| formula | space group | functional | result |
|---|---|---|---|
| TaRhGe | #62 | r2SCAN | mean vibrational frequency 174 cm⁻¹; Debye temperature θ_D from the average phonon frequency 335 K; largest phonon band gap 17 cm⁻¹; ZPVE 32.4 meV/atom; heat capacity per unit mass at constant volume and 298 K 0.196 kJ/(kg K) |
| ordered NiGe0.125Si0.875 | #2 | r2SCAN | Ni-projected mean phonon frequency 210 cm⁻¹; Ge-projected mean phonon frequency 192 cm⁻¹; Si-projected mean phonon frequency 309 cm⁻¹ |
| GdBi2O4I | #123 | r2SCAN | Gd-projected mean phonon frequency 127 cm⁻¹; Bi-projected mean phonon frequency 110 cm⁻¹; O-projected mean phonon frequency 376 cm⁻¹; I-projected mean phonon frequency 71 cm⁻¹ |
| ordered CuGa0.5Al0.5Se2 | #121 | r2SCAN | Cu-projected mean phonon frequency 122 cm⁻¹; Ga-projected mean phonon frequency 170 cm⁻¹; Al-projected mean phonon frequency 302 cm⁻¹; Se-projected mean phonon frequency 163 cm⁻¹ |
| YPd2B2C | #139 | r2SCAN | Y-projected mean phonon frequency 121 cm⁻¹; Pd-projected mean phonon frequency 161 cm⁻¹; B-projected mean phonon frequency 498 cm⁻¹; C-projected mean phonon frequency 570 cm⁻¹ |
| KBiP2S6 | P21 | r2SCAN | K-projected mean phonon frequency 95 cm⁻¹; Bi-projected mean phonon frequency 65 cm⁻¹; P-projected mean phonon frequency 407 cm⁻¹; S-projected mean phonon frequency 231 cm⁻¹ |
| Li4GeO4 | Cmcm | r2SCAN | Li-projected mean phonon frequency 445 cm⁻¹; Ge-projected mean phonon frequency 297 cm⁻¹; O-projected mean phonon frequency 450 cm⁻¹ |
| RhSi | P21/c | r2SCAN | mean vibrational frequency 248 cm⁻¹; Debye temperature θ_D from the average phonon frequency 476 K; largest phonon band gap 0 cm⁻¹; ZPVE 46.2 meV/atom; heat capacity per unit mass at constant volume and 298 K 0.334 kJ/(kg K) |
| LaNbO4 | P2/c | r2SCAN | La-projected mean phonon frequency 141 cm⁻¹; Nb-projected mean phonon frequency 259 cm⁻¹; O-projected mean phonon frequency 415 cm⁻¹ |
| ScAsS3 | #62 | r2SCAN+rVV10 | Sc-projected mean phonon frequency 222 cm⁻¹; As-projected mean phonon frequency 146 cm⁻¹; S-projected mean phonon frequency 239 cm⁻¹ |
| Y2O2(CN2) | #194 | r2SCAN | Y-projected mean phonon frequency 196 cm⁻¹; C-projected mean phonon frequency 855 cm⁻¹; O-projected mean phonon frequency 439 cm⁻¹; N-projected mean phonon frequency 555 cm⁻¹ |
| BiTiSbO6 | #163 | r2SCAN | Bi-projected mean phonon frequency 83 cm⁻¹; Ti-projected mean phonon frequency 303 cm⁻¹; Sb-projected mean phonon frequency 229 cm⁻¹; O-projected mean phonon frequency 428 cm⁻¹ |